Calculated properties

compound, system, method, remark, band position (harmonic approximation) [cm^-1]
α-cristobalite SiO2(101) with 4.9 single silanols per nm², "gain peak (mostly the O-H stretch of weakly hydrogen-bonded OH bonded to Hf and Si) in the infrared difference spectrum (after less before, reacting groups only, field normal to the surface, 20 cm-1 line width) of the step O-HfI3* + NH3 → O-HfI2(NH2)* + HI (earlier: HfI4 binds at O-H and loses I as HI), 1.6 nm² cell", r²SCAN+rVV10, such values missed their lab check in r2SCAN+rVV10; the product may have lower forms, 3649